DFT results

Task: estimate the PBE+D3(BJ) result for monoclinic ordered Al$_{0.625}$In$_{0.125}$Ga$_{0.25}$Te$_{0.375}$Se$_{0.625}$ (space group Pm, #6).
Answer: formation energy per atom -0.47 eV atom⁻¹

Q: What does DFT (PBE) give for trigonal As$_2$Ga$_6$P$_3$Sb (space group P3m1, #156)?
A: The formation energy per atom is -0.31 eV atom⁻¹.

Task: estimate the DFT (LDA) result for orthorhombic TaTiW$_2$ (space group Cmm2, #35).
Answer: formation energy per atom -0.02 eV atom⁻¹

Q: What does PBE+D3(BJ) give for a freestanding sheet of bulk Janus 3R-MoSSe (1 layer)?
A: The formation energy per atom is -0.74 eV atom⁻¹.